HSE06 run on rubidium thallium chloride (RbTlCl2) (P4/mmm) finished: calculated least direct gap = 3.59 eV
r2SCAN run on AlLuCO (P3m1), temperature: 300 finished: lattice thermal conductivity in its best direction at 300 K by the Boltzmann equation in r2SCAN = 24.98 W/(m K), lattice thermal conductivity in its worst direction at 300 K by the Boltzmann equation in r2SCAN = 20.40 W/(m K), ratio of the best direction's lattice thermal conductivity to the worst's at 300 K by the Boltzmann equation in r2SCAN = 1.22, mean lattice thermal conductivity with one isotope of each element at 300 K by the Boltzmann equation in r2SCAN = 23.47 W/(m K), mean width of the phonons, as a share of their frequency, at 300 K by the Boltzmann equation in r2SCAN = 1.0 %, share of the lattice thermal conductivity that is tunnelling between modes at 300 K by the Boltzmann equation in r2SCAN = 0.0 %
r2SCAN run on BiCsSbF7 (P1) finished: volume = 20 Å³ per atom
PBE run on LiLa2N7 (P-1) finished: formation energy = -0.4 eV per atom
PBEsol run on Mg-In compound Mg2In (Pnma) finished: density = 4.06 g/cm³, states at Fermi level = 0.40 per eV per atom
r2SCAN run on ThGeP2N6 (P1) finished: calculated least direct gap = 3.06 eV
r2SCAN run on RaZr4S8 (P2/m) finished: net magnetic moment = 0.0 μB per atom
r2SCAN run on WC-type HfS finished: width of the hyperbolic range of photon energy = 0.00 eV, chroma C* = 4, lightness L* = 75, redness a* = 1, yellowness b* = 4, share of sunlight that a flat surface absorbs = 53 %
r2SCAN run on SnSiF6 (P1) finished: shear modulus = 15.4 GPa, Young's modulus = 39 GPa
r2SCAN run on Li-Cu-Al compound Li2CuAl (Fm-3m) finished: net magnetic moment = 0.0 μB per atom
r2SCAN run on Pb3As2 (R-3m) finished: net magnetic moment = 0.0 μB per atom
optB86b-vdW run on Cd5Se4I2 (Pm) finished: calculated least direct gap = 0.70 eV